When a neutral Y interstitial in Y10Ge3Si3 (P-62m) (32-atom cell, from the pure elements) is calculated with PET-MAD-S 1.6 (machine-learned potential), the E_f is 3.30 eV.